DFT results

* ordered In0.5Al0.5P (P-4m2), Sr substitutional on In: r²SCAN minimum Sr–P interatomic distance in charge state 0 2.81 Å, off-center distance of the Sr dopant, charge state 0 0.34 Å, minimum Sr–P interatomic distance in charge state -1 2.82 Å, off-center distance of the Sr dopant, charge state -1 0.03 Å